Computed values

TPSS predicts that In2AlGa2As5 [P1] (remark: doubtful: it includes the strain energy of another functional's geometry) has an energy relative to the composition-weighted average of In2Ga3As5 and In2Al3As5 in their C2 forms of 1.141 meV/atom.